When monoclinic ordered Sn0.4Ge0.6S0.2Te0.7Se0.1 (space group Pm) is calculated with r2SCAN, the median of the optical transition energies is 1.652 eV.